compound  case  theory  remark  Mg 2p3/2 binding energy (referenced to the vacuum level of the adsorbate-free surface, calibrated to one measured line) [eV]
pristine MgO(100)  surface Mg atom (bonded to 5 O, and to F of the adsorbate; 0.1 Å above the adsorbate-free surface's top heavy atom; one of 2 alike) beside intact adsorbed ClF3, adsorption density 0.71 nm⁻²  HSE06 ΔSCF on r²SCAN+rVV10 geometries  its lab check passed, but had no case like this; its calibration, in a metal, may not carry over; at best metastable, as a reacted form is lower  53.88